Simulation summary

Within r2SCAN meta-GGA, the (001) face of As2 Mn1 Ni7 (No. 139) is found to have a work function of 4.34 eV.
Within r2SCAN meta-GGA, the (110) face of Co1 In1 Tc1 (No. 107) is found to have a work function of 4.47 eV.
Within r2SCAN meta-GGA, the (103) face of Ba1 Mg5 Zn2 (No. 71) is found to have a work function of 3.35 eV.
Within r2SCAN meta-GGA, the (001) face of Nb2 V1 (No. 139) is found to have a work function of 3.66 eV.
The (01-15) face of N2 Ti3 (No. 167) was studied in r2SCAN meta-GGA, where its work function equals 3.18 eV.
Within r2SCAN meta-GGA, the (112) face of Cd8 Li1 Ni4 (No. 139) (non-spin-polarized) is found to have a work function of 3.98 eV.
Within r2SCAN meta-GGA, the (112) surface of TiMo7 (P4/mmm) is found to have a work function of 4.52 eV.
The (101) surface of CaZr2Ir2 (I4/mmm) was studied in r2SCAN meta-GGA, where its work function equals 2.83 eV.
The (01-15) surface of Al2Hf5N3 (R-3m) was studied in r2SCAN meta-GGA, where its work function equals 3.67 eV.
The (001) face of Cu4 Li1 (No. 87) was studied in r2SCAN meta-GGA, where its work function equals 3.97 eV.
Within r2SCAN meta-GGA, the (0001) face of Ge3 Ti3 V2 (No. 193) is found to have a work function of 3.74 eV.
The (011) face of Ba1 Mg5 Sn2 (No. 71) was studied in r2SCAN meta-GGA, where its work function equals 2.24 eV.
Within r2SCAN meta-GGA, the (107) face of V1 Zn2 (No. 139) is found to have a work function of 4.37 eV.
Within r2SCAN meta-GGA, the (100) surface of Y2Mo3Si4 (P21/c) is found to have a work function of 4.12 eV.
The (20-21) face of Ga7 Y2 (No. 164) was studied in r2SCAN meta-GGA, where its work function equals 3.89 eV.
Within r2SCAN meta-GGA, the (114) face of Fe3 Ni12 Zn1 (No. 123) is found to have a work function of 4.96 eV.
The (110) face of D03 Fe3Ge was studied in r2SCAN meta-GGA, where its work function equals 4.62 eV.
Within r2SCAN meta-GGA, the (116) face of Al5 Ni2 Zr1 (No. 139) (non-spin-polarized) is found to have a work function of 4.22 eV.
The (113) face of As2 Cu1 Th1 (No. 129) was studied in r2SCAN meta-GGA, where its work function equals 3.98 eV.
The (10-1) surface of VAs2 (C2/m) was studied in r2SCAN meta-GGA, where its work function equals 5.09 eV.
The (11-20) face of Ge2 Mn1 Ni3 (No. 194) was studied in r2SCAN meta-GGA, where its work function equals 4.76 eV.
The (101) face of C3 Nb2 Zr2 (No. 12) was studied in r2SCAN meta-GGA, where its work function equals 3.64 eV.
As measured, Mo2N (phase not stated) has a work function of 5.33 eV. Within r2SCAN meta-GGA, the (001) surface of Mo2N (I41/amd) is found to have a work function of 3.67 eV.
The (001) face of Ca5 Hg3 (No. 140) was studied in r2SCAN meta-GGA, where its work function equals 3.00 eV.
The (104) surface of FeNi4Zn3 (P4/mmm) was studied in r2SCAN meta-GGA, where its work function equals 4.87 eV.
Within r2SCAN meta-GGA, the (311) face of D03-ordered triiron aluminide is found to have a work function of 3.96 eV.
The (110) face of Co2 Ga8 Mn1 (No. 65) was studied in r2SCAN meta-GGA, where its work function equals 4.44 eV.
The (310) face of Pm2 Si2 Y1 (No. 127) was studied in r2SCAN meta-GGA, where its work function equals 3.29 eV.
Within r2SCAN meta-GGA, the (311) face of Heusler Fe2TiGa is found to have a work function of 3.82 eV.
Within r2SCAN meta-GGA, the (10-10) face of Ca1 Hg3 (No. 194) is found to have a work function of 3.79 eV.
The (001) face of Co2 Fe8 Ga1 (No. 12) was studied in r2SCAN meta-GGA, where its work function equals 4.01 eV.
Within r2SCAN meta-GGA, the (101) face of Bi1 O2 Pr2 (No. 139) is found to have a work function of 3.79 eV.